Computed values

α-quartz SiO2 (P3221), Zr on Si's site next to interstitial Li, net spin 1 μB at charge 0 and 0 μB at charge -1 by HISS (remark: a lower electronic state was found; one vibration describes it poorly; such values missed their lab check) -> Huang–Rhys factor on the q = 0 potential energy surface, starting from the q = -1 structure 65, effective phonon energy at charge 0, 0/-1 configuration coordinate 58 meV, Huang–Rhys factor on the q = -1 potential energy surface, starting from the q = 0 structure 58, effective phonon energy at charge -1, 0/-1 configuration coordinate 41 meV, PL FWHM (0 K, hole capture, initial charge -1) 0.55 eV